Crystal; Symmetry; System; Functional; Remark; Result
MnSeO3; Pnma; (100) surface, 9.0 Å film; DFT-HSE06; not the ground state; electron affinity χ 3.28 eV
Mn2Fe3; C2/m; -; MEAM (force field); -; "G_Hill 72.65 GPa; aggregate Young's modulus Y (VRH) 188.1 GPa"